Simulation summary

cubic Ga15 N16 Sc1 (I-43m) was studied in DFT-r2SCAN, where its formation energy per atom equals -0.7 eV per atom.
Within r²SCAN+rVV10, Tl4Al2SiTe2S5 (P-1) is found to have a formation energy per atom of -0.7 eV per atom.